First-principles data

* V$_{3}$Mn$_{2}$O$_{8}$ in C2/m: r2SCAN meta-GGA magnetic moment 0.00 Bohr magnetons per atom
* Co$_{2}$CeP$_{2}$ in I4/mmm: r2SCAN meta-GGA magnetic moment 0.00 Bohr magnetons per atom